DFT results

Formula	Symmetry	Case	Functional	Remark	Result
PtSnNb<sub>2</sub>Se<sub>8</sub>	P3m1	with the lattice vectors of PtSnV<sub>2</sub>Se<sub>8</sub>	rev-vdW-DF2	-	calculated band gap 0.00 eV
SnGeSi<sub>2</sub>O<sub>8</sub>	Pm	-	MACE-MPA-0 (machine-learned potential)	-	average volume per atom 9.5 Å3/atom
Ta<sub>2</sub>Nb<sub>5</sub>VN<sub>8</sub>	P3m1	P = 9 GPa	PET-MAD-S 1.6 (machine-learned potential)	-	average volume per atom 12.2 Å3/atom
Ta<sub>4</sub>WNbC<sub>6</sub>	P3m1	-	PET-OMAD-S (machine-learned potential)	-	K<sub>0</sub> 309 GPa
WO<sub>3</sub>	P-42<sub>1</sub>m	biaxial ε<sub>∥</sub> = +2%, (001) plane	PET-OMat-S (machine-learned potential)	doubtful	E(ε) − E(0) 14.30 meV atom⁻¹; average of the two in-plane principal stresses (tension taken as positive) 6.739 GPa
NaKTa2O6	R3	at 2 GPa	DFT (PBEsol)	-	unit-cell parameter a 5.584 Å; length of lattice vector c 13.70 Å; calculated density 7.002 g/cm^3; mean nearest-neighbour (NN) spacing 2.114 Å; average of the 3 shortest interatomic distances from the K site 2.691 Å
Ru<sub>4</sub>Ir<sub>3</sub>	P3m1	-	DFT (PBEsol)	-	D(E) averaged from about 0.4 eV below to about 0.4 eV above E<sub>F</sub> 0.873 states/eV per atom
TiWNi4	C2/m	+2% biaxial strain in the (010) plane	DFT (PBE)	-	longest W–X distance (X = first-shell neighbor) 2.689 Å; ε<sub>⊥</sub> (normal to the (010) plane) -2.170 %